Computed values

Q: What does r²SCAN give for ZnAs (Pbca) (at 12 GPa) (remark: doubtful)?
A: The theoretical direct band gap is 1.427 eV.

Task: estimate the LDA result for rhombohedral BaNi$_3$ (R$\bar{3}$m) ([0001] axis strained uniaxially by -1%).
Answer: V/N 17.8 Å3/atom

Q: What does r²SCAN give for cubic RuSn (Pm$\bar{3}$m)?
A: The V/N is 16.6 Å3/atom.

Task: estimate the GGA-PBEsol result for tetragonal LiCuSc$_2$Te$_4$ (I$\bar{4}$2m).
Answer: harmonic mean of the directional hole effective masses 1.226 m_0, G$_{VRH}$ 6.01 GPa, E$_{Hill}$ 17.07 GPa, second-order elastic constant C$_{11}$ 41.21 GPa and second-order elastic constant C$_{12}$ 33.78 GPa

Q: What does evGW0@r²SCAN give for triclinic MgCd$_3$Hg$_2$Se$_2$Te$_4$ (P1)?
A: The theoretical E$_g$ is 1.14 eV.

Q: What does GGA-PBEsol give for hexagonal Mg$_4$IrAgGe$_2$ (P$\bar{6}$m2)?
A: The E$_f$ is -0.27 eV per atom.

Task: estimate the mBEEF result for Rb2Cs2ThO4 (C2/m) (remark: doubtful: it includes the strain energy of another functional's geometry).
Answer: E$_f$ -2.19 eV per atom

Task: estimate the r²SCAN+D3(BJ) result for tetragonal Hf$_2$ZrGeO$_8$ (I$\bar{4}$).
Answer: maximum zone-centre phonon frequency ω$_{max}$ of the modelled cell 773.9 cm⁻¹ and energy of mixing ΔE$_{mix}$ (reference states: Zr$_3$GeO$_8$ and Hf$_3$GeO$_8$, both in space group I$\bar{4}$2m) -0.400 meV/atom

Q: What does DD-RSH-CAM give for tetragonal AsOBr (P4/nmm)?
A: The theoretical E$_g$ is 2.40 eV.

Q: What does r²SCAN give for cubic Ni$_2$CuSb (Fm$\bar{3}$m)?
A: The softest optical mode frequency at q = 0 (negative if unstable) is 153.9 cm⁻¹.

Task: estimate the r²SCAN result for La2Co8AlGa (Immm).
Answer: average distance between Ga and its 8 nearest neighbours 2.671 angstrom

Q: What does r²SCAN give for BaPtAl2 (R3m)?
A: The basal-plane ρλ is 19.58 10⁻¹⁶ Ω m² and the product of resistivity and electron mean free path along the c direction is 17.23 10⁻¹⁶ Ω m².